Simulation summary

At the B3LYP-D4/C-PCM level, the saddle point for breaking the Ta-O bond of the TaO(OH)2-OTaO(OH)2 cluster (Ta2O5 model) by the OH⁻ anion in water (2 further explicit waters, etchant at 1 mol/L, hydrolysis; at this point: Ta-O breaks and H transfer) shows a Ta-O bond distance (bond to the leaving group) of 3.044 angstrom and a modulus of the imaginary frequency ω_i of 84 1/cm.